Simulation summary

r2SCAN-D4//ωB97X-D3(BJ) gives the gas-phase dissociative electron attachment e⁻ + InMe(AsH3) → In(AsH3)⁻ + CH3 (remark: not checked against measurements) a thermochemical threshold at 0 K of 1.44 eV.
B2GP-PLYP-D3(BJ)//ωB97X-D3(BJ) predicts that the gas-phase ion-pair formation e⁻ + GaOBr → GaBr⁺ + O⁻ + e⁻ (remark: not checked against measurements) has a thermochemical threshold at 0 K of 11.36 eV.
PBE0-D3(BJ)//ωB97X-D3(BJ) gives the ZrH + F⁺ + 2e⁻ channel in the electron ionization of gas-phase ZrHF (remark: not checked against measurements; a ground state's spin is unsure) a thermochemical threshold at 0 K of 24.03 eV.
r2SCAN-D4//ωB97X-D3(BJ) gives the gas-phase dissociative electron attachment e⁻ + SiF3(StBu) → SiF2(StBu)⁻ + F (remark: not checked against measurements) a thermochemical threshold at 0 K of 4.72 eV.